Simulation summary

Ru4AuAl5(110) (P4/mmm), t_film = 8.6 Å / r²SCAN / E_surf 2.1 J/m2
ordered PbSe0.5Te0.5(100) (I41/amd), t_film = 12.6 Å / LDA (remark: doubtful: it includes the strain energy of another functional's geometry) / E_surf 0.3 J/m2
PtAu3(110) (P4/mmm), t_film = 6.1 Å / EAM (force field) / E_surf 0.7 J/m2
Y5Ir4Ni(110) (P4/mmm), t_film = 9.4 Å / SevenNet-l3i5 (machine-learned potential) / E_surf 0.9 J/m2
Sr3P2(10-10) (P-3m1), t_film = 4.4 Å / mBEEF (remark: doubtful: it includes the strain energy of another functional's geometry) / E_surf 1.1 J/m2
Sr2NiGe2(010) (C2/m), t_film = 4.3 Å / r²SCAN / E_surf 0.7 J/m2
Ru3Rh2CoAl6(001) (Immm), t_film = 12.5 Å / GGA-PBEsol / E_surf 2.5 J/m2
TcP3(010) (Pnma), t_film = 6.1 Å / GGA-PBEsol / E_surf 1.7 J/m2
ordered Ga0.2Al0.8As0.8Sb0.2(100) (I-4m2), t_film = 4.1 Å / r²SCAN / E_surf 0.6 J/m2
ordered La2Br2.5Cl0.5(010) (C2/m), t_film = 6.0 Å / WC (remark: doubtful: it includes the strain energy of another functional's geometry) / E_surf 0.5 J/m2
Ca3SnSe4 (P4/mmm), (110) surface, 5.9 Å film / r²SCAN / E_surf 0.4 J/m2
V3WCr (C2/m), (110) surface, 8.7 Å film / HISS (remark: doubtful: it includes the strain energy of another functional's geometry) / E_surf 3.3 J/m2